RuAg$_{2}$Cl$_{6}$ (P$\bar{1}$, #2)
functional: r2SCAN+rVV10
magnetic moment: 0.0 μB per atom